First-principles data

Crystal & Symmetry & Case & Method & Result \\
\hline
Sc12Al11SbN24 & Pm & (13-1) facet & r²SCAN & surface energy per unit area 1.51 J m-2 \\
KPt5 & P6/mmm & (20-21) surface & r²SCAN & work function Φ 4.33 eV \\
Li4Hf3S8 & R-3m & - & r2SCAN+rVV10 & m_e* 0.69 m_e \\
Hf2Ni7 & C2/m & (010) facet, NSP calculation & r²SCAN & surface energy per unit area 2.57 J m-2 \\